DFT results

Within r2SCAN, the (100) surface of AgGaS2 (space group Pna21) (ending in S over Ag, from the bulk band edges) is found to have an ionization potential of 6.31 eV.

The (111) surface of Mg5NiO6 (space group C2/m) (ending in Mg2O2 over MgNiO2) was studied in r2SCAN+U, where its moment within spheres of topmost atoms (Ni) equals 1.63 μB.

The (111) facet of half-Heusler RhSbTh (Th-terminated, with Rh beneath, from the bulk band edges) was studied in HSE06, where its electron affinity equals 1.90 eV.

Within r2SCAN+rVV10 with HSE06 band edges, Li on Cd's site in Cd3ZnTe4 (space group P-43m) is found to have a transition level above valence band (0/-1) of 0.08 eV and a transition level below conduction band (0/-1) of 1.63 eV.

The (110) facet of GaIn4Zn (space group I422, tetragonal) (terminated by a half-occupied layer of In, with In beneath) was studied in r2SCAN, where its work function equals 4.03 eV.

Interstitial Mg in Mg4TiN4 (space group P-1) was studied in r2SCAN with HSE06 band edges (remark: further charges may be stable), where its unpaired electrons (charge +2) equals 0.00, its unpaired electrons (charge +1) equals 1 and its unpaired electrons (charge 0) equals 0.00.

Within r2SCAN+rVV10 with HSE06 band edges, S-site N in 4H-tin(IV) sulfide (2b site (1/3, 2/3, 0.38)) is found to have a zero phonon line (hole capture at charge -1) of 1.37 eV, a relaxation energy (hole capture at charge -1) of 0.57 eV, a mean phonon energy (hole capture at charge -1) of 27 meV, a lower bound on the Huang Rhys factor (hole capture at charge -1) of 20.6, a classical barrier to nonradiative capture (hole capture at charge -1) of 0.29 eV and an emission peak if radiative (hole capture at charge -1) of 0.81 eV.

Within HSE06 on a learned potential's paths, Mg migration by the vacancy mechanism in Sr2MgS3 (space group Pnma) (charge: 2, path: the easiest) is found to have a migration barrier of 1.78 eV.

Within HSE06, a random solid solution of Zr0.121Sn0.879Se2 (space group P-3m1, trigonal) is found to have a calculated band gap with spin-orbit coupling of 1.06 eV.

Within r2SCAN, the (110) facet of cubic zirconium oxysulfide (S-terminated, with ZrOS beneath) is found to have an outer atoms move out from slab middle (S) of 0.04 Å.

The (11-26) facet of tungsten(VI) oxide (space group R-3c, rhombohedral) (terminated by a half-occupied layer of O, with a half-occupied layer of W, a half-occupied layer of O and O beneath, from the bulk band edges) was studied in r2SCAN, where its electron affinity equals 7.07 eV. In the lab, WO3 (P21/c) shows an electron affinity of 6.4 eV.

Within HSE06, the complex formed by N-site S and N-site F in wurtzite gallium(III) nitride (space group P63mc, hexagonal) is found to have a binding energy (positive if they attract) (F_N(+2) + S_N(+1) → F_N–S_N(+3)) of -0.87 eV and a binding energy (positive if they attract) (F_N(0) + S_N(+1) → F_N–S_N(+1)) of 0.85 eV.